Simulation summary

We ran r2SCAN+rVV10 on P21/c Hf$_{0.5}$Zr$_{0.5}$O$_2$ with 6.25% of the cations replaced by Ba, charge-balanced by O vacancies at 3.12% site concentration (clamped to the polar phase's (111) plane at +2% biaxial strain, in its own lowest orientation, one quasi-random Hf15Zr15Ba2O62 cell) and found that its density is 8.058 g/cm³ and its effective polar phonon frequency is 328 cm-1.
When the reaction N-GaMe2* + NH3 → N-GaMe(NH2)* + CH4 (co-reactant's ligand exchange; following N-H* + GaMe3 → N-GaMe2* + CH4; the grafted Ga is bonded to one N and one NH2 of the surface) on β-Si$_3$N$_4$(0001) surface with 6.0 NH$_2$/nm² and 6.0 NH/nm² (1.50 nm² cell) is calculated with r2SCAN+rVV10 (remark: this method missed its lab check on barriers), the activation barrier (from the adsorbed state) is 1.62 eV, the transition-state energy (relative to the separated reactants) is 1.16 eV and the reverse barrier (from an intermediate) is 1.97 eV.
We ran r2SCAN+rVV10 on Mo_5 on clean NiAl(110) (unreacted with the surface) (remark: this method missed its lab check) and found that its energy of the heaped or upright form less the flat-lying form is 0.05 eV.
When dissociation of adsorbed cyclo[CH(O)CH$_2$CH$_2$CHCHCH$_2$CH$_2$CH] into cyclo[CCH$_2$CH$_2$CHCH(O)CH$_2$CH$_2$CH]* and H* on Ir(211) is calculated with rev-vdW-DF2 (remark: this method missed its lab check), the activation barrier from the adsorbed reactant is 0.10 eV.
When an N atom (in C8H23N4Ti; bonded to 2 C and Ti, and to W of the surface; one of 3 alike) of reacted Ti(NMe2)4 (split into C8H23N4Ti (on W) and H (on W)) on bare W(110) (coverage 0.88 per nm²) is calculated with PBEsol ΔSCF on r2SCAN+rVV10 geometries (remark: not checked against measurements; other products may be lower), the core-level N 1s binding-energy shift (relative to N bonded to 2 C and Ti in gaseous Ti(NMe2)4, after adding the adsorbate-free surface's work function) is 0.92 eV.
When an O atom (neighbours Ga at 1.85 Å (which has 4 O), Zn at 1.98 Å (4 O), Zn at 2.00 Å (4 O), Zn at 2.29 Å (4 O); 2.15 Å from the defect) at an O vacancy (charge +2; the missing O was bonded to 1 Ga and 2 Zn; nearest metals Zn at 1.9 Å, Zn at 2.0 Å, Ga at 2.2 Å, Zn at 3.3 Å and Ga at 3.5 Å) in low-density amorphous InGaZnO$_4$ (5.24 g/cm³) is calculated with r2SCAN meta-GGA (remark: such values missed their lab check; a learned potential made the glass), the quadrupole coupling C_Q of ¹⁷O is -3.25 MHz and the field-gradient asymmetry η is 0.64.
When rutile TiO2 with 1 Mg for Ti and 1 O vacancy in 8 formula units (lowest arrangement found, (101) film clamped to the lattice of IrO2, space group P1) is calculated with r2SCAN+rVV10 (remark: not checked against measurements; for one orientation of the dopants), the effective coordination number of Ti is 5.5, the largest displacement of Ti from its ideal site is 0.39 Å and the largest displacement of O from its ideal site is 0.19 Å.
When an O-on-N antisite (O$_\text{N}$) in sinoite (Si$_2$N$_2$O) (charge -1, atom: Si with 2 O at 1.70 to 1.71 Å, 2 N at 1.83 to 1.85 Å and 1 Si at 2.49 Å, 1.4 Å from the defect) is calculated with HSE06 ΔSCF on r2SCAN geometries (remark: such values missed their lab check; the frozen core may make Si's shifts 10 to 20% too large), the core-level Si 2p binding-energy shift (relative to the perfect crystal) is -1.14 eV.